Simulation summary

We ran r2SCAN+rVV10//rev-vdW-DF2 on SiH3 coadsorbed with acac on Rh(211) (acac preadsorbed at 1.7 nm⁻²) (1.78 nm² cell, acac: acetylacetonate) (remark: the same calculation in rev-vdW-DF2 missed its lab check on clean surfaces; an adsorbed state may be short-lived; a bond is so stretched that an adsorbate may be little more than its pieces; the clean surface was searched harder than the layer; the slab's lower magnetic state isn't used; the clean surface's cell may differ in width) and found that its coverage-induced change in adsorption energy from the clean surface (positive if weaker) is 0.00 eV.
We ran RPBE//rev-vdW-DF2 on CH3 adsorbed on Ru(10-15) precovered with 1.2 dmbd per nm² (1.69 nm² cell, dmbd: 2,3-dimethylbutadiene) (remark: the same calculation in rev-vdW-DF2 missed its lab check on clean surfaces; the clean surface's cell may differ in width) and found that its coverage-induced change in adsorption energy from the clean surface (positive if weaker) is 0.03 eV.
We ran RPBE//rev-vdW-DF2 on atomic C adsorbed on Mo(110) precovered with 2.3 acac per nm² (1.75 nm² cell, acac: acetylacetonate) (remark: the same calculation in rev-vdW-DF2 missed its lab check on clean surfaces; the layer has a lower arrangement that the search missed; the clean surface's cell may differ in width) and found that its coverage-induced change in adsorption energy from the clean surface (positive if weaker) is -0.10 eV.
We ran rev-vdW-DF2 on SiH2Cl2 adsorbed on the (100) face of CoSi terminated by both cobalt and silicon and already bearing 13.7 silicon adatoms per square nanometer (A = 1.17 nm²) (remark: this method missed its lab check on clean surfaces; an adsorbed state may be short-lived; it may split as it lands; it binds differently on the clean surface) and found that its coverage-induced change in adsorption energy from the clean surface (positive if weaker) is 1.25 eV.
We ran RPBE//rev-vdW-DF2 on Ni(EtCp)2 adsorbed on Al/Ni-terminated NiAl(110) precovered with 21.9 Ni per nm² (A = 1.64 nm²) (remark: the same calculation in rev-vdW-DF2 missed its lab check on clean surfaces; the program warned about an electronic state; it binds differently on the clean surface) and found that its coverage-induced change in adsorption energy from the clean surface (positive if weaker) is -0.74 eV.
We ran optB88-vdW//rev-vdW-DF2 on Co(iPr-amd)2 adsorbed on Si-terminated CoSi2(111) precovered with 2.0 N(CH3)2 per nm² (1.49 nm² cell, iPr-amd: N,N'-diisopropylacetamidinate) (remark: the same calculation in rev-vdW-DF2 missed its lab check on clean surfaces; it binds differently on the clean surface) and found that its coverage-induced change in adsorption energy from the clean surface (positive if weaker) is 1.07 eV.
When Ir(hfac)(CO)2 adsorbed on Ir(211) precovered with 2.2 Si per nm² (1.82 nm² cell, hfac: hexafluoroacetylacetonate) is calculated with rev-vdW-DF2 (remark: this method missed its lab check on clean surfaces; an adsorbed state may be short-lived; it binds differently on the clean surface), the coverage-induced change in adsorption energy from the clean surface (positive if weaker) is 0.79 eV.
We ran rev-vdW-DF2 on ScCl3 adsorbed on Al/Sc-terminated Al3Sc(111) precovered with 8.6 CH3 per nm² (1.16 nm² cell) (remark: this method missed its lab check on clean surfaces; the layer rearranges into a higher form than its reference, and a lower one may exist; it binds differently on the clean surface) and found that its coverage-induced change in adsorption energy from the clean surface (positive if weaker) is 1.56 eV.
We ran RPBE//rev-vdW-DF2 on adsorbed SiH3SiH2SiH2 on the mixed Ni/Si-terminated (111) surface of NiSi with an ethylcyclopentadienyl (EtCp) precoverage of 1.9 per nm² (A = 1.54 nm²) (remark: the same calculation in rev-vdW-DF2 missed its lab check on clean surfaces; the clean surface's cell may differ in width) and found that its coverage-induced change in adsorption energy from the clean surface (positive if weaker) is 0.20 eV.
When MoBr4 adsorbed on the I-precovered (5.6 nm⁻²), Si-terminated (112) surface of tetragonal MoSi2 (A = 1.24 nm²) is calculated with rev-vdW-DF2 (remark: this method missed its lab check on clean surfaces; the surface itself rearranges; the layer rearranges into a higher form than its reference, and a lower one may exist; it may split as it lands; the search may have missed a lower arrangement of the layer), the coverage-induced change in adsorption energy from the clean surface (positive if weaker) is 2.58 eV.
When a SiHI2 adsorbate on Si-terminated NbSi2(10-12) bearing 5.2 I atoms nm⁻² (A = 1.53 nm²) is calculated with RPBE//rev-vdW-DF2 (remark: the same calculation in rev-vdW-DF2 missed its lab check on clean surfaces; the surface itself rearranges; an adsorbed state may be short-lived), the coverage-induced change in adsorption energy from the clean surface (positive if weaker) is 0.95 eV.
When HCl adsorption on the Ru/Si-terminated CsCl-type RuSi(110) surface bearing 8.2 Cl per nm² (A = 0.97 nm²) is calculated with r2SCAN+rVV10//rev-vdW-DF2 (remark: the same calculation in rev-vdW-DF2 missed its lab check on clean surfaces; the surface itself rearranges; the layer has a lower arrangement that the search missed; the search may have missed a lower arrangement of the layer; it binds differently on the clean surface), the coverage-induced change in adsorption energy from the clean surface (positive if weaker) is 0.11 eV.